Q: What does strained cells' levels (r2SCAN, without spin-orbit coupling) give for ZnAlSbTe (R3m)?
A: The electrons' deformation potential is 4.1 eV.